DFT results

La2NTe in #66, neutral N vacancy (V_N), vs. pure elements, 32 atoms/cell by r²SCAN+D3(BJ)-ATM (remark: doubtful: it includes the strain energy of another functional's geometry) → E_form 3.71 eV
intermetallic MgRhPdZn in #216, (110)-oriented surface, 4.3 Å thick film by DFT (r2SCAN) → WF 4.25 eV
Ni2AsPO8 in Imm2 by SCAN0 → total magnetic moment per atom 0.17 μ_B/atom
intermetallic Mn2Fe2PdNi3 in #123, (110)-oriented surface, 3.7 Å thick film by DFT (r2SCAN) → specific surface energy 1.98 J m-2
MnTiF6 (manganese titanium fluoride) in #225, (001)-oriented surface, 11.9 Å thick film by HISS → CBM depth below vacuum 4.40 eV
SrMg5In6 in Cmmm, (010) surface, 14.2 Å film by DFT (r2SCAN) → specific surface energy 0.71 J m-2
intermetallic Co2Pt in #62 by DFT (r2SCAN) → formation enthalpy -0.10 eV/atom
V2Se3 in P-1, (010) surface, 13.2 Å film by HSEsol (remark: not the ground state; doubtful: this k-mesh is coarse for a metal) → ionization potential 5.55 eV